α-lithium iodate
functional: HSE06@PBE
computed smallest direct gap: 5.115 eV

TiVO4 (space group #65), -2% axial strain in the [010] direction
functional: PBE
density of states within about 0.2 eV of the Fermi level: 0.549 states/eV per atom
spin polarisation near the Fermi level: 99.88 %
largest spin moment on one atom: 0.952 μB
energy relative to the unstrained cell: 5.527 meV/atom
uniaxial stress, positive in tension: -7.999 GPa